| Formula | Space group | Case | expt. | Method | Remark | Result |
|---|---|---|---|---|---|---|
| CsLiSO4 | P63 | - | - | r2SCAN0 | - | calculated electronic band gap 8.45 eV |
| LaYMgHfO<sub>6</sub> | No. 4 | - | - | r2SCAN | - | magnetization M 0.00 μB per atom |
| NiCoF<sub>6</sub> | No. 13 | - | - | r2SCAN+U | - | density 4.28 g/cc; energy above the convex hull of competing phases 17 meV/atom |
| SrTa2O6 | P-31m | - | - | HSE06 | - | magnetization M 0.00 μB per atom |
| Na<sub>4</sub>P<sub>2</sub>S<sub>6</sub> | No. 12 | - | - | r2SCAN | - | E<sub>f</sub> -1.01 eV/atom |
| Na<sub>2</sub>PdS<sub>2</sub> | No. 36 | - | - | PBE | - | magnetization M 0.00 μB per atom |
| SrIn<sub>2</sub>Se<sub>4</sub> | No. 97 | - | - | DD-r2SCANH with spin-orbit coupling | - | calculated electronic band gap 3.04 eV |
| Re2Pt | Pnma | - | - | r2SCAN | - | calculated electronic band gap 0.00 eV |
| PaRh2Ga | Fm-3m | - | - | r2SCAN | - | density 11.95 g/cc; E<sub>coh</sub> 5.71 eV/atom; DOS at E<sub>F</sub> 1.09 per eV per atom |
| LuTaO<sub>4</sub> | No. 13 | - | - | HSE06 | - | calculated electronic band gap 5.72 eV |
| CoGa<sub>2</sub>S<sub>4</sub> | No. 82 | - | - | r2SCAN | - | average volume per atom 20.7 Å^3/atom |
| Gd2OsO7 | P21 | - | - | r2SCAN | - | density 6.73 g/cc; E<sub>coh</sub> 5.93 eV/atom |
| BaCa2Lu2O6 | Cmcm | temperature: 2400 | - | PET-MAD | - | mean linear thermal expansion coefficient from 300 to 2400 K by molecular dynamics with a universal interatomic potential 14.8 ×10⁻⁶ K⁻¹; largest minus smallest linear CTE along the crystallographic axes (300 to 2400 K, molecular dynamics with a foundation potential) 3.4 ×10⁻⁶ K⁻¹ |
| V<sub>2</sub>SF<sub>2</sub> | No. 160 | - | - | r2SCAN | - | average volume per atom 13.7 Å^3/atom |
| Ti<sub>3</sub>Ta<sub>3</sub>Se<sub>8</sub> | No. 174 | - | - | r2SCAN+rVV10 | - | maximum on-site magnetic moment 0.47 μ_B; saturation magnetisation μ_0M_s 0.00 T; unsigned degree of spin polarisation at E<sub>F</sub> 0.0 %; energetic preference for ferromagnetism over the lowest-lying alternative ordering -6.4 meV per magnetic atom |
| GdPd<sub>6</sub>Bi | No. 225 | - | - | r2SCAN | - | density 12.08 g/cc; energy above the convex hull of competing phases 25 meV/atom; E<sub>coh</sub> 4.38 eV/atom; DOS at E<sub>F</sub> 0.35 per eV per atom |
| Li<sub>3</sub>Fe<sub>3</sub>Sb<sub>2</sub>O<sub>12</sub> | No. 1 | - | - | r2SCAN | the magnetic order is undecided | magnetization M 0.15 μB per atom |
| Ag<sub>6</sub>V<sub>2</sub>F<sub>9</sub> | No. 15 | - | - | r2SCAN | - | density 6.39 g/cc; energy above the convex hull of competing phases 25 meV/atom; E<sub>coh</sub> 4.00 eV/atom; DOS at E<sub>F</sub> 0.24 per eV per atom |
| Zr<sub>2</sub>P<sub>2</sub>SeS | No. 99 | - | - | r2SCAN | - | average volume per atom 19.1 Å^3/atom |
| Cu<sub>2</sub>MgO<sub>4</sub> | No. 88 | - | - | r2SCAN+rVV10 | - | average volume per atom 9.5 Å^3/atom |
| BeAl<sub>2</sub>GeO<sub>6</sub> | No. 31 | - | - | r2SCAN | - | bulk elastic modulus 222 GPa |
| Mg<sub>2</sub>As<sub>2</sub>O<sub>5</sub> | No. 15 | - | - | PBE | - | density 2.99 g/cc; E<sub>coh</sub> 4.63 eV/atom |
| Ti<sub>2</sub>TaOs<sub>2</sub>Ir | No. 164 | - | - | PBE | - | E<sub>f</sub> -0.55 eV/atom |
| CaIrO3-type NaNiF<sub>3</sub> | - | - | NaNiF3 (perovskite, Pnma): ordered moment = 2.2 μB (for Ni, neutron diffraction); NaNiF3 (phase not stated): saturation moment per atom = 0.0118 μB (in a saturating field, 77 K, weak ferromagnetic moment of canted antiferromagnet) | r2SCAN+U | - | maximum on-site magnetic moment 1.74 μ_B; saturation magnetisation μ_0M_s 0.00 T; energetic preference for ferromagnetism over the lowest-lying alternative ordering -8 meV per magnetic atom |